According to derived from Berry phases for the Born charges (r2SCAN+U), V₃MoO₆ (space group R3) has a largest principal Born charge of Mo of 3.40 e.
According to derived from Berry phases for the Born charges (r2SCAN+U), monoclinic Gd₂MoO₆ has a largest principal Born charge of Mo of 6.23 e.
According to derived from Berry phases for the Born charges (r2SCAN+U+rVV10), MgMo₂O₄ (space group Fd-3m) has a largest principal Born charge of Mo of 4.19 e.